Simulation summary

optB88-vdW//r²SCAN+rVV10 run on clean tungsten (110) surface, reaction [C6H5N3]* + Mo(CO)6 → [C6H5N3]Mo(CO)5* + CO at a full inhibitor layer of benzotriazole (bound by benzotriazole → C6H5N3*; 2.0 per nm²), 1.48 nm² cell (remark: not checked against measurements) finished: transition-state energy (relative to the separated reactants) = 0.59 eV, activation barrier (from the adsorbed state) = 1.24 eV, reaction energy (from the separated reactants to the adsorbed products) = -2.09 eV, reaction energy (from the separated reactants to the separated products) = -0.12 eV
rev-vdW-DF2//r²SCAN+rVV10 run on (0001) face of beta-Si3N4 carrying 6.0 NH2 and 6.0 NH groups per square nanometer, etch step (*N)2SnF2 + HCl(g) → (*N)SnClF2 + *NH (HCl breaking the Sn-N back bond; once the site has reacted with 1 HF; Sn in place of the reacting Si atom; the site also has a dative bond to *NH2), 1.50 nm² cell (remark: r2SCAN+rVV10 missed its lab check on barriers; a higher saddle may lie on the way) finished: transition-state energy (relative to the separated reactants) = 1.90 eV, reverse barrier (from an intermediate) = 2.37 eV